Simulation summary

Ru2 Si1 Zn1 in P4/mmm, iron atom occupying a ruthenium lattice site (Fe(Ru)), 12.5% Fe doping
functional: PBEsol
remark: doubtful: the cell, or its vacuum, may be too small for this result
average nearest-neighbor distance at the 13-coordinate dopant site: 2.678 angstrom